DFT results

Fm-3m Al(110) on F-43m GaP(110); r²SCAN+rVV10 (remark: this method failed a lab check: work of separation); W$_{sep}$ 1.24 J m⁻²
monolayer GaTe on Pt(111); r²SCAN+rVV10 with HSE06 band edges (remark: this method failed a lab check: a barrier's change between two contacts, against spectra); barrier height Φ$_{Bn}$ 0.946 eV; barrier height Φ$_{Bp}$ 1.18 eV
1L WSSe (Se side down) on a HfTe$_{2}$ electrode; r²SCAN+rVV10; ideal work of separation (unrelaxed) 0.265 J m⁻²; interface distance d 3.62 Å; work function Φ of the contact 4.88 eV; change in vacuum level upon adsorption of the 2D material 0.650 eV
V$_{3}$Sb (110) (Pm$\bar{3}$n)/TaTe$_{4}$ (100) (P4/mcc); r²SCAN+rVV10; W$_{sep}$ 3.00 J m⁻²; minimum atom–atom distance between film and substrate 2.57 Å; Φ(V$_{3}$Sb) − Φ(TaTe$_{4}$) -1.11 eV
Ta$_{2}$B (101) (I4/mcm)/La (0001) (P6$_{3}$/mmc); r²SCAN+rVV10; W$_{sep}$ 3.12 J m⁻²; minimum atom–atom distance between film and substrate 2.67 Å; Φ(Ta$_{2}$B) − Φ(La) 0.312 eV
amorphous Sr0.7Zr0.3O1.3 on GaN; DFT-r2SCAN (remark: a learned potential made the glass); volumetric mass density of the gate dielectric 4.43 g/cm3; insulator's high-frequency relative permittivity ε$_{∞}$ 3.36
Ni$_{3}$S$_{2}$ (21$\bar{3}$1) (R32)/BaTi$_{2}$O$_{5}$ (10$\bar{1}$) (C2), lattice match 2; r²SCAN+rVV10 (remark: this method failed a lab check: work of separation); W$_{sep}$ 0.849 J m⁻²
Y$_{5}$Si$_{3}$ (10$\bar{1}$0) (P6$_{3}$/mcm)/YAg (110) (Pm$\bar{3}$m); r²SCAN+rVV10; W$_{sep}$ 2.34 J m⁻²; minimum atom–atom distance between film and substrate 2.74 Å; Φ(Y$_{5}$Si$_{3}$) − Φ(YAg) -0.413 eV
Ag (001) on a HfSiO$_{4}$ (100) substrate; r²SCAN+rVV10 with HSE06 band edges; barrier height Φ$_{Bn}$ 2.58 eV
NdCd (111) (Pm$\bar{3}$m)/Sb$_{2}$TeSe$_{2}$ (0001) (R3m); r²SCAN+rVV10; minimum atom–atom distance between film and substrate 2.88 Å
Pt (110) (Fm$\bar{3}$m)/Pd$_{7}$Se$_{4}$ (100) (P2$_{1}$2$_{1}$2), lattice match 3; r²SCAN+rVV10; W$_{sep}$ 2.92 J m⁻²; minimum atom–atom distance between film and substrate 2.37 Å; Φ(Pt) − Φ(Pd$_{7}$Se$_{4}$) 0.735 eV
1L MoTe$_{2}$ on a Pd (111) electrode; r²SCAN+rVV10; ideal work of separation (unrelaxed) 1.59 J m⁻²; interface distance d 2.43 Å; work function Φ of the contact 5.37 eV; change in vacuum level upon adsorption of the 2D material -0.857 eV
double perovskite BiLuSr$_{2}$O$_{6}$; DFT-r2SCAN; modulus of rigidity (G) 73 GPa; Young's modulus E 186 GPa
Sr (111) on a CaF$_{2}$ (110) substrate; r²SCAN+rVV10; interface spacing 2.40 Å
BAs (110) (F$\bar{4}$3m)/GaAs (110) (F$\bar{4}$3m) interface; r²SCAN+rVV10 with HSE06 band edges; hole barrier from BAs into GaAs 0.174 eV; electron barrier from GaAs into BAs 0.623 eV
Fm-3m Al(100) on Cmcm InBr(010); r²SCAN+rVV10 (remark: this method failed a lab check: work of separation); W$_{sep}$ 0.442 J m⁻²
YPd$_{3}$ (100) (Pm$\bar{3}$m)/TiGa$_{3}$ (001) (I4/mmm); r²SCAN+rVV10; W$_{sep}$ 3.66 J m⁻²; minimum atom–atom distance between film and substrate 2.47 Å; Φ(YPd$_{3}$) − Φ(TiGa$_{3}$) 0.200 eV
BaSe (100) (Fm$\bar{3}$m)/BaSnO$_{3}$ (100) (Pm$\bar{3}$m); r²SCAN+rVV10; W$_{sep}$ 0.769 J m⁻²; minimum atom–atom distance between film and substrate 2.66 Å; interface dipole Δ -0.513 eV
ZrO$_{2}$ (111) (Fm$\bar{3}$m)/Y$_{2}$Si$_{2}$O$_{7}$ (010) (C2/m); r²SCAN+rVV10; W$_{sep}$ 1.11 J m⁻²; minimum atom–atom distance between film and substrate 2.03 Å; interface dipole Δ 1.06 eV
AuZn (100) (Pm$\bar{3}$m)/Cu$_{2}$CdGeTe$_{4}$ (001) (I$\bar{4}$2m); r²SCAN+rVV10; minimum atom–atom distance between film and substrate 2.43 Å; interface dipole Δ -0.206 eV
TlBiS$_{2}$ (10$\bar{1}$4) (R$\bar{3}$m)/BaSnO$_{3}$ (110) (Pm$\bar{3}$m) interface; r²SCAN+rVV10 with HSE06 band edges; hole barrier from TlBiS$_{2}$ into BaSnO$_{3}$ 2.91 eV; electron barrier from BaSnO$_{3}$ into TlBiS$_{2}$ 0.722 eV
Amm2 BaTiO3(010) on P63/mmc CaIn2P2(10-10); r²SCAN+rVV10; W$_{sep}$ 0.582 J m⁻²; minimum atom–atom distance between film and substrate 2.15 Å; interface dipole Δ -0.000767 eV
hafnium nitride (Hf$_{4}$N$_{3}$) in R$\bar{3}$m, No. 166; r²SCAN+rVV10; r2SCAN+rVV10 work of adhesion W$_{ad}$ with Mg(0001) 1.66 J m⁻²; interface energy with Mg(0001) (r2SCAN+rVV10) 1.12 J m⁻²; wetting ratio W$_{ad}$/2γ with Mg(0001) (r²SCAN+rVV10) 1.17
Si$_{2}$CN$_{4}$ (100) (Aea2)/NdPdBi (110) (F$\bar{4}$3m); r²SCAN+rVV10; W$_{sep}$ 1.45 J m⁻²; minimum atom–atom distance between film and substrate 2.16 Å; interface dipole Δ 1.39 eV
KBiS$_{2}$ (10$\bar{1}$4) (R$\bar{3}$m)/NaBr (100) (Fm$\bar{3}$m) interface; r²SCAN+rVV10 with HSE06 band edges; hole barrier from KBiS$_{2}$ into NaBr 1.20 eV; electron barrier from NaBr into KBiS$_{2}$ -2.44 eV
CuS$_{2}$ (100) (Pa$\bar{3}$)/SrTiO$_{3}$ (100) (Pm$\bar{3}$m); r²SCAN+rVV10; minimum atom–atom distance between film and substrate 2.68 Å; interface dipole Δ -0.616 eV
LaP (100) (Fm$\bar{3}$m)/GaAs (110) (F$\bar{4}$3m) interface; r²SCAN+rVV10 with HSE06 band edges; hole barrier from LaP into GaAs 0.309 eV; electron barrier from GaAs into LaP -0.922 eV
LaSb (100) (Fm$\bar{3}$m)/Y$_{2}$SiO$_{5}$ (10$\bar{1}$) (C2/c); r²SCAN+rVV10; minimum atom–atom distance between film and substrate 2.41 Å; interface dipole Δ 0.416 eV
P42/mnm GeO2(110) on I-42d CdSnP2(100), fit 3; r²SCAN+rVV10; W$_{sep}$ 0.896 J m⁻²; minimum atom–atom distance between film and substrate 1.60 Å; interface dipole Δ 1.63 eV
InOF (100) (Fddd)/CuAlSe$_{2}$ (110) (I$\bar{4}$2d) interface; r²SCAN+rVV10 with HSE06 band edges; hole barrier from InOF into CuAlSe$_{2}$ -2.76 eV; electron barrier from CuAlSe$_{2}$ into InOF -1.93 eV
SrF$_{2}$ (110) (Fm$\bar{3}$m)/MgMoN$_{2}$ (10$\bar{1}$2) (P6$_{3}$/mmc); r²SCAN+rVV10; W$_{sep}$ 0.798 J m⁻²; minimum atom–atom distance between film and substrate 2.06 Å; interface dipole Δ -2.02 eV
AgAlSe$_{2}$ (101) (I$\bar{4}$2d)/GaSb (100) (F$\bar{4}$3m) interface, lattice match 2; r²SCAN+rVV10 with HSE06 band edges; hole barrier from AgAlSe$_{2}$ into GaSb -1.31 eV; electron barrier from GaSb into AgAlSe$_{2}$ 0.384 eV